DFT results

## 1T-hafnium disulphide
GLLB-SC results
mean electron effective mass: 0.63 m_e